Simulation summary

Fe incorporated on the Al sublattice (next to 1 Al and 4 Au) in Ba2Au2Al6Si3 [#107] (1/12 substitution) was studied in GGA-PBEsol, where its substitution energy equals 1.93 eV. Within r²SCAN, the (11-20) surface of NbMoN [P3m1] (6.2 Å film) is found to have an electronic density of states near the Fermi level (within about 0.2 eV) of 0.534 states/eV per atom. A (10-10) thin film of GaF3 (~7 Å thick) was studied in HSE, where its calculated minimum direct band gap equals 6.471 eV. Within HSE12s, the (100) surface of RbLiCl2 [#129] (slab thickness = 7.1 Å) (remark: doubtful: it includes the strain energy of another functional's geometry) is found to have a surface energy γ of 0.20 J m-2. Within HISS, Ga incorporated on the Sn sublattice in Ca4SnP [#123] (1/4 substitution) is found to have an electronic density of states near the Fermi level (within about 0.4 eV) of 0.298 states/eV per atom. Within HISS, a 2D sheet of Zr2VSe6 [#148] (1L) is found to have a largest local magnetic moment (spin contribution) of 1.187 μ_B. Within HSE, the (10-10) surface of BaCuO2 [#152] (slab thickness = 16.3 Å) is found to have an electronic density of states near the Fermi level (within about 0.2 eV) of 0.243 states/eV per atom. MgZn3In4As4Se4 [#160] was studied in PET-OMat-S (machine-learned potential), where its elastic constant C44 equals 20.32 GPa, its largest normal-mode wavenumber at the simulation cell's Brillouin-zone center equals 277.5 1/cm, its energy relative to the composition-weighted average of ZnInAsSe and MgInAsSe in their R3m forms equals 1.535 meV per atom, its ν_VRH equals 0.294, its polycrystalline longitudinal sound velocity equals 4.017 km s⁻¹ and its transverse sound velocity vt of the polycrystalline aggregate equals 2.171 km s⁻¹.